Computed values

Al<sub>6</sub>WTi (space group #12), -0.5% uniaxial strain along [100] by WC => density of states within about 0.2 eV of the Fermi energy 0.237 states/eV per atom
Al<sub>3</sub>AgTi (space group #156), at 10 GPa by OFR2 => density of states within about 0.2 eV of the Fermi energy 0.571 states/eV per atom